Computed values

With r2SCAN with semicore states, we obtain for an In atom (bonded to 6 O at 2.10 to 2.27 Å) in amorphous form of In2O3 (quenched structure 7, no defects) (remark: such values missed their lab check, which had only other elements; a learned potential made the glass) a QCC C_Q for In-115 of -171 MHz.

Calculations on an In atom (bonded to 6 O; 3.54 Å from the defect) at an O vacancy (charge +2; the missing O was bonded to 2 In and 1 Ga; nearest metals Ga at 2.1 Å, In at 2.4 Å, In at 2.4 Å, In at 3.5 Å and Ga at 3.7 Å) in amorphous In-Ga-Zn oxide (In:Ga:Zn = 3:2:1) with LAK on r2SCAN geometries (remark: such values missed their lab check, which had only other elements; a learned potential made the glass) yield a QCC C_Q for In-115 of -220 MHz.

Calculations on an In atom (bonded to 5 O at 2.07 to 2.17 Å) in a-InGaO (In:Ga = 1:1) (quenched structure 6, no defects) with r2SCAN with semicore states (remark: such values missed their lab check, which had only other elements; a learned potential made the glass) yield a QCC C_Q for In-115 of 258 MHz.

With LAK on r2SCAN geometries, we obtain for an In atom (bonded to 6 O; 2.77 Å from the defect) at interstitial H (charge -1; as a hydroxyl; nearest metals Ga at 2.3 Å, Ga at 2.4 Å, In at 2.6 Å, In at 2.8 Å and Ga at 3.0 Å) in a-InGaO (In:Ga = 2:1) (remark: such values missed their lab check, which had only other elements; a learned potential made the glass; it may ionize in a larger cell; metals trap two of the electrons, and in HSE06 such forms are almost never as stable as charge +1; includes a lasting rearrangement of the glass) a QCC C_Q for In-115 of -211 MHz.

Calculations on an In atom (bonded to 5 O at 2.04 to 2.34 Å) in a-InGaO (In:Ga = 1:2) (quenched structure 7, no defects) with LAK on r2SCAN geometries (remark: such values missed their lab check, which had only other elements; a learned potential made the glass) yield a QCC C_Q for In-115 of -284 MHz.

With LAK on r2SCAN geometries, we obtain for an In atom (bonded to 5 O at 2.05 to 2.36 Å) in amorphous In-Ga-Zn oxide (In:Ga:Zn = 2:1:2) (defect-free, quenched sample 5) (remark: such values missed their lab check, which had only other elements; a learned potential made the glass) a QCC C_Q for In-115 of 198 MHz.

With LAK on r2SCAN geometries, we obtain for an In atom (bonded to 5 O; 2.46 Å from the defect) at two interstitial H from a split H2 (charge 0; as one H on metal and a hydroxyl; the metals nearest to either H are In at 1.9 Å, In at 2.0 Å, In at 2.5 Å, In at 2.6 Å and In at 2.7 Å) in amorphous In-Ga-Zn-O (In:Ga:Zn = 10:1:1) (remark: such values missed their lab check, which had only other elements; a learned potential made the glass; the sign means little, as η is near 1) a QCC C_Q for In-115 of 192 MHz.

With r2SCAN, we obtain for an In atom (bonded to 5 O; to 6 O without the defect; 2.61 Å from the defect) at interstitial H (charge -1; as a hydroxyl; nearest metals In at 2.5 Å, Zn at 2.5 Å, In at 2.6 Å, In at 2.7 Å and In at 3.0 Å) in a-InZnO (In:Zn = 2:1) (remark: such values missed their lab check, which had only other elements; a learned potential made the glass; it may ionize in a larger cell; metals trap two of the electrons, and in HSE06 such forms are almost never as stable as charge +1) a QCC C_Q for In-115 of 252 MHz and an EFG asymmetry parameter η of 0.41.

With LAK on r2SCAN geometries, we obtain for an In atom (bonded to 5 O at 2.07 to 2.42 Å) in a-InZnO (In:Zn = 1:1) (quenched structure 7, no defects) (remark: such values missed their lab check, which had only other elements; a learned potential made the glass) a QCC C_Q for In-115 of -181 MHz.

Calculations on an In atom (bonded to 6 O; 2.58 Å from the defect) at interstitial H (charge -1; as a hydroxyl; nearest metals Ga at 2.4 Å, Ga at 2.5 Å, In at 2.6 Å, Ga at 2.8 Å and In at 3.2 Å) in amorphous In-Ga-Zn-O (In:Ga:Zn = 2:3:1) with HSE06 on r2SCAN geometries (remark: such values missed their lab check, which had only other elements; a learned potential made the glass; the structure isn't a minimum in HSE06; metals trap two of the electrons, and in HSE06 such forms are almost never as stable as charge +1) yield a QCC C_Q for In-115 of 137 MHz.

With LAK on r2SCAN geometries, we obtain for an In atom (bonded to 7 O; 2.95 Å from the defect) at interstitial H (charge -1; as a hydroxyl; nearest metals Ga at 2.2 Å, Zn at 2.3 Å, In at 2.4 Å, In at 3.0 Å and In at 3.0 Å) in amorphous In-Ga-Zn-O (In:Ga:Zn = 2:1:1) (remark: such values missed their lab check, which had only other elements; a learned potential made the glass; it may ionize in a larger cell; metals trap two of the electrons, and in HSE06 such forms are almost never as stable as charge +1) a QCC C_Q for In-115 of -318 MHz.

With HSE06 on r2SCAN geometries, we obtain for an In atom (bonded to 5 O; 3.85 Å from the defect) at an O vacancy with one H 2.7 Å away (charge -1; as H on metal; the missing O was bonded to 2 In and 1 Ga; the metals nearest to the vacant site are In at 1.5 Å, Ga at 1.7 Å, In at 2.9 Å, Zn at 3.2 Å and In at 3.3 Å) in amorphous In-Ga-Zn oxide (In:Ga:Zn = 3:1:1) (remark: such values missed their lab check, which had only other elements; a learned potential made the glass; metals trap two of the electrons, and in HSE06 such forms are almost never as stable as charge +1; includes a lasting rearrangement of the glass) a QCC C_Q for In-115 of 333 MHz.